Simulation summary

- a-InGaZnO4 (cooling rate 270 K/ps), In atom (with a share of the trapped electrons; neighbours O at 2.16, 2.20, 2.25 and 2.30 Å; nearest metal Zn at 2.64 Å; 5.22 Å from the defect) at interstitial H (charge -1; as a hydroxyl; nearest metals Ga at 2.5 Å, Ga at 2.6 Å, Zn at 2.6 Å, Ga at 2.8 Å and Zn at 2.9 Å): LAK on r²SCAN geometries (remark: such values missed their lab check, which had only other elements; a learned potential made the glass; it may ionize in a larger cell; metals trap two of the electrons, and in HSE06 such forms are almost never as stable as charge +1) indium-115 quadrupolar coupling C_Q 175 MHz, quadrupolar asymmetry 0.63